Hf4ZrS10 (C2/m), strained +3% in shear between [010] and [001]; r²SCAN+D3(BJ); calculated band gap 1.3 eV
WRuCoAl (Pmmm); PBEsol+DMFT; calculated band gap 0.0 eV
Zr2N2Te (Immm), (001) plane strained biaxially by +3%; r²SCANh; calculated band gap 1.0 eV
BaYb2NiO5 (Immm), +1.5% uniaxial strain along [001], other dimensions held; HLE17 (remark: 4f levels left out); calculated band gap 1.1 eV